Calculated properties

transition-state theory on rev-vdW-DF2//r2SCAN+rVV10 run on amorphous HfO2 with 6.7 × 10¹⁴ F atoms/cm², reaction F* + HfCl4 → Cl* + HfFCl3, surface cell area 1.19 nm², p = 10 Pa (remark: this method missed its lab check on sticking probabilities; includes a rearrangement of the surface; one patch of a glass that a learned potential made; the product can fall back, so it assumes a further step that takes 1 s; the saddle may be that of another motion; the slab has a lower form) finished: log₁₀ of the net reaction rate per surface site (s⁻¹) at 150 °C, side reactions ignored = 2.1, log₁₀ of the net reaction rate per surface site (s⁻¹) at 250 °C, side reactions ignored = 3.9, log₁₀ of the net reaction rate per surface site (s⁻¹) at 350 °C, side reactions ignored = 3.8, log₁₀ of the net reaction rate per surface site (s⁻¹) at 450 °C, side reactions ignored = 3.7
transition-state theory on r2SCAN+rVV10 run on W(110) with a (2×1) overlayer of 0.5 ML O in threefold hollow sites, reaction Ru(tmm)(CO)3 → Ru(tmm)(CO)2* + CO* (Ru(tmm)(CO)3 = tricarbonyl(trimethylenemethane)ruthenium) at a full inhibitor layer of aniline (bound by aniline → C6H6N* + ½ H2; 3.5 per nm²), surface cell area 1.70 nm², p = 10 Pa (remark: not checked against measurements; from a constrained structure, not a true saddle; the final products' energy is unknown; with estimated vibrations) finished: log₁₀ of the net reaction rate per surface site (s⁻¹) at 150 °C, side reactions ignored = -46.4, log₁₀ of the net reaction rate per surface site (s⁻¹) at 250 °C, side reactions ignored = -38.1, log₁₀ of the net reaction rate per surface site (s⁻¹) at 350 °C, side reactions ignored = -32.4